First-principles data

PBE gives SnSiGe2 [R3m] (-3% biaxial strain in the (0001) plane) a density of states N(E) averaged over approximately E_F ± 0.2 eV of 0.097 states/eV per atom, a strain-induced change in total energy of 20.28 meV per atom and an average in-plane stress (tensile positive) of -4.186 GPa.
LDA predicts that a 2D sheet of TiTaS₂Te₂ (in-plane strain: -1%, biaxial) has a density of states N(E) averaged over approximately E_F ± 0.2 eV of 0.607 states/eV per atom, a strain-induced change in total energy of 2.029 meV per atom and a mean in-plane stress (σ_xx + σ_yy)/2 (negative in compression) of -0.887 N/m.
PBEsol gives TaP [P-6m2] (on the lattice of MoP) a density of states N(E) averaged over approximately E_F ± 0.2 eV of 0.152 states/eV per atom, a Fermi-surface average of v_F of 4.727 10⁵ m/s, a Voigt–Reuss–Hill shear modulus of 158.8 GPa, a Hill-averaged Young's modulus of 407.3 GPa, an elastic stiffness coefficient c11 of 402.2 GPa and an elastic stiffness coefficient c12 of 206.9 GPa.
r²SCAN predicts that Hf₂Zr₃CN₄ [R3̄m] has a density of states N(E) averaged over approximately E_F ± 0.2 eV of 0.289 states/eV per atom.
LDA predicts that ordered LaAg₂Al₀.₅Ga₀.₅ [R3̄m] (keeping the La₂Ag₄PbGa lattice) has a density of states N(E) averaged over approximately E_F ± 0.2 eV of 0.436 states/eV per atom.
PBE predicts that HfTa₂C₃ [P3̄m1] has a density of states N(E) averaged over approximately E_F ± 0.2 eV of 0.274 states/eV per atom.
r²SCAN gives Ta3NbC4 [Cmmm] a density of states N(E) averaged over approximately E_F ± 0.2 eV of 0.316 states/eV per atom.
WC gives CaCNi₃ [Pm3̄m] a density of states N(E) averaged over approximately E_F ± 0.2 eV of 1.021 states/eV per atom and a maximum site-projected spin moment of 0.000 μ_B.
Experimentally, Ge (Fd-3m) has a shear modulus of 54.5 GPa (isotropic aggregate from single-crystal data) and a Young's modulus of 128 GPa. LDA gives simple cubic Ge [Pm-3m] a density of states N(E) averaged over approximately E_F ± 0.2 eV of 0.447 states/eV per atom, a Fermi-surface average of v_F of 14.61 10⁵ m/s, a Voigt–Reuss–Hill shear modulus of 28.27 GPa, a Hill-averaged Young's modulus of 75.96 GPa, an elastic stiffness coefficient c11 of 170.8 GPa and an elastic stiffness coefficient c12 of 36.04 GPa.
optB86b-vdW predicts that VSnS₃Se [P3m1] has a density of states N(E) averaged over approximately E_F ± 0.2 eV of 0.456 states/eV per atom, a spin polarization near E_F of 71.90 % and a maximum site-projected spin moment of 1.168 μ_B.
rev-vdW-DF2 predicts that Lu₂AgTl [Fm3̄m] (external pressure of 6 GPa) has a density of states N(E) averaged over approximately E_F ± 0.2 eV of 0.814 states/eV per atom and a Fermi-surface average of v_F of 2.543 10⁵ m/s.
PBE predicts that Co₂AgAl₃ [Cm] has a density of states N(E) averaged over approximately E_F ± 0.2 eV of 0.544 states/eV per atom.
PBEsol gives Ta₂NbSi₆ [C222] (ε_biax = -1% in the (001) plane) (remark: doubtful: the average over energy may be far from the value at the Fermi level itself, and can even change the other way) a density of states N(E) averaged over approximately E_F ± 0.2 eV of 0.387 states/eV per atom.
PBEsol gives Li3In2Bi2 [C2/m] a density of states N(E) averaged over approximately E_F ± 0.2 eV of 0.301 states/eV per atom.
PBE predicts that Hf₂Ti₂CN₃ [Cm] (ε_biax = -0.8% in the (001) plane) has a density of states N(E) averaged over approximately E_F ± 0.2 eV of 0.358 states/eV per atom, a strain-induced change in total energy of 2.481 meV per atom and an average in-plane stress (tensile positive) of -4.529 GPa.
PBEsol predicts that Ta₂Mo₃Co₃ [Amm2] (external pressure of 3 GPa) has a density of states N(E) averaged over approximately E_F ± 0.2 eV of 1.215 states/eV per atom.
SCAN gives Rh a density of states N(E) averaged over approximately E_F ± 0.2 eV of 1.210 states/eV per atom and a Fermi-surface average of v_F of 6.451 10⁵ m/s.
PBE predicts that KMo₂AgC₂ [P6̄m2] has a density of states N(E) averaged over approximately E_F ± 0.2 eV of 0.633 states/eV per atom.
PBEsol gives Ga₄NPAs₂ [R3m] a density of states N(E) averaged over approximately E_F ± 0.2 eV of 0.069 states/eV per atom.
PBEsol gives D019 Mg₃Al (remark: doubtful) a density of states N(E) averaged over approximately E_F ± 0.2 eV of 0.460 states/eV per atom.
PBE predicts that ordered Hf₀.₅Ti₀.₅NbSi₂ [Pmmm] (external pressure of 10 GPa) has a density of states N(E) averaged over approximately E_F ± 0.2 eV of 0.486 states/eV per atom.
LDA gives hexagonal Ag2O [P-3m1] a density of states N(E) averaged over approximately E_F ± 0.2 eV of 0.607 states/eV per atom and a Fermi-surface average of v_F of 4.068 10⁵ m/s.
Experiment gives Co (P63/mmc) a shear modulus of 75 GPa. Experiment gives Co (hcp, P63/mmc) a Young's modulus of 207 GPa. PBE predicts that Co [Fd3̄m] has a density of states N(E) averaged over approximately E_F ± 0.2 eV of 1.123 states/eV per atom, a spin polarization near E_F of -73.85 %, a Voigt–Reuss–Hill shear modulus of 81.55 GPa, a Hill-averaged Young's modulus of 213.7 GPa, an elastic stiffness coefficient c11 of 278.3 GPa and an elastic stiffness coefficient c12 of 142.4 GPa.
PBEsol predicts that Cr₃B₄ [Immm] (ε_biax = +3% in the (100) plane) has a density of states N(E) averaged over approximately E_F ± 0.2 eV of 0.669 states/eV per atom, a strain-induced change in total energy of 27.36 meV per atom and an average in-plane stress (tensile positive) of 18.75 GPa.